Computed values

Q: What does r2SCAN+rVV10 give for GeH₄(ads) on clean Cu(100) (coverage 0.99 per nm², reacted: split into GeH3 (on Cu) and H (on Cu), 1 Ge-H bond opened)?
A: The length of the shortest adsorbate-to-surface Ge-Cu bond is 2.48 Å and the length of the shortest adsorbate-to-surface H-Cu bond is 1.65 Å.